Simulation summary

r²SCAN predicts that InAg2Ca in P6_3/mmc has a volume of 22.7 Å³/atom.
r²SCAN gives Ir2Mg3P2 in Cmcm a formation energy of -0.66 eV/atom.